Calculated properties

| Compound | Symmetry | Case | Functional | Remark | Result | measured |
|---|---|---|---|---|---|---|
| CuAu-ordered copper indium diselenide | - | - | DFT (PBEsol) | - | bulk modulus B$_{0}$ 64 GPa | CuInSe2 (I-42d): bulk modulus 75 GPa |
| A15 Zr$_{3}$Sn | - | - | PET-OMAD-S (machine-learned potential) | - | ΔE$_{f}$ -0.43 eV atom⁻¹ | - |
| Hf$_{2}$N$_{2}$Se | Immm | - | DFT (r2SCAN) | - | directionally averaged hole effective mass (harmonic mean) 0.391 m0 | - |
| Fe$_{2}$Ni$_{2}$Tl | R$\bar{3}$m | - | HSE12s | - | mean atomic volume 15.3 Å³/atom | - |
| BiAlO$_{3}$ | R$\bar{3}$ | - | r²SCAN+D3(BJ) | - | lowest zone-center optical phonon frequency (negative if imaginary) 111.1 cm^-1 | - |
| InRhPdZn | F$\bar{4}$3m | on the lattice of CdRhPdZn | SCAN+rVV10 | - | DOS near E$_{F}$ (about ±0.2 eV) 0.459 states/eV per atom; mean carrier speed at the Fermi energy 5.590 10⁵ m/s | - |
| HfZr4Cu | P4/mmm | - | DFT (r2SCAN) | - | bulk resistivity at room temperature 70.0 uOhm cm | - |
| RePtMo$_{2}$S$_{8}$ | P$\bar{6}$m2 | - | r²SCAN+D3(BJ) | - | mean atomic volume 18.3 Å³/atom | - |
| ZrTiGe | P$\bar{6}$2m | - | DFT (PBEsol) | - | ΔE$_{f}$ -0.83 eV atom⁻¹ | - |
| Ba2CuAu | R3m | - | DFT (PBEsol) | - | lowest zone-center optical phonon frequency (negative if imaginary) 48.89 cm^-1; basal-plane resistivity due to electron-phonon scattering at room temperature 28.04 uOhm cm; phonon resistivity ρ$_{ph}$ parallel to c at room temperature 33.15 uOhm cm; electron-phonon coupling constant λ 0.183; 300 K electron mean free path 13.75 nm | - |
| ScCu$_{4}$Cd | F$\bar{4}$3m | - | optPBE-vdW | - | mean atomic volume 14.9 Å³/atom | - |
| Mg$_{2}$Hg$_{2}$Se$_{3}$Te | P3m1 | +2% biaxial strain in the (0001) plane, other dimensions held | DFT (r2SCAN) | - | mean distance to the closest neighbouring atom 2.663 Å; minimum distance from Se to its nearest neighbors 2.594 Å; longest Se–X distance (X = first-shell neighbor) 2.725 Å | - |
| Ca$_{4}$PCl$_{5}$ | C2/m | +2% uniaxial strain along [100] | hybrid DFT (HSE06) | - | calculated energy gap 2.83 eV | - |
| RbIn$_{4}$I$_{5}$ | I4/m | +1.5% biaxial strain in the (001) plane | DFT (r2SCAN) | - | calculated smallest valence-to-conduction band gap at the same k-point 2.106 eV | - |
| AlGaTe$_{5}$ | I$\bar{4}$ | - | r²SCAN+D4 | - | ΔE$_{f}$ -0.34 eV atom⁻¹ | - |
| CdZn$_{4}$SeTe$_{4}$ | R3m | +2.4% biaxial strain in the (10-10) plane | DFT (r2SCAN) | without LO-TO splitting | highest Γ-point phonon frequency 210 cm^-1 | - |
| tetragonal rutile vanadium dioxide | - | at 10 GPa | HSE12s | - | maximum spin magnetic moment on a single atom 0.875 μB | - |
| InGa$_{5}$Sb$_{6}$ | R3 | +2% biaxial strain in the (0001) plane, other dimensions held | PET-OMAD-S (machine-learned potential) | - | lowest zone-center optical phonon frequency (negative if imaginary) 37.94 cm^-1 | - |
| ScAu$_{2}$Ga | Fm$\bar{3}$m | - | DFT (PBEsol) | - | mean atomic volume 17.3 Å³/atom | - |
| VCu$_{3}$ | I4/mmm | on the lattice of VNi3 | DFT (PBEsol) | - | DOS near E$_{F}$ (about ±0.2 eV) 1.019 states/eV per atom; mean carrier speed at the Fermi energy 2.054 10⁵ m/s; degree of spin polarisation around E$_{F}$ 9.03 %; maximum spin magnetic moment on a single atom 0.503 μB | - |
| CaCdZn$_{2}$S$_{4}$ | Amm2 | -0.75% uniaxial strain along [100] | vdW-DF-cx | - | calculated smallest valence-to-conduction band gap at the same k-point 1.606 eV | - |
| PdPt2Te3Se3 | R3 | - | MACE-MPA-0 (machine-learned potential) | - | shear modulus (VRH average) 23.18 GPa; E$_{Hill}$ 61.47 GPa; highest zone-center phonon frequency of the computed cell 173.3 cm^-1; mixing energy relative to PdTeSe and PtTeSe in the P3m1 structure -3.231 meV per atom; isotropic Poisson ratio (VRH) 0.326; polycrystalline longitudinal sound velocity 3.207 km/s | - |
| MgAg$_{2}$GeS$_{4}$ | P$\bar{4}$2m | - | PET-OMAD-S (machine-learned potential) | without LO-TO splitting | highest Γ-point phonon frequency 352 cm^-1 | - |
| Sr2Pd2Au2SiGe3 | C2 | - | PET-OMat-S (machine-learned potential) | - | ΔE$_{f}$ -0.60 eV atom⁻¹ | - |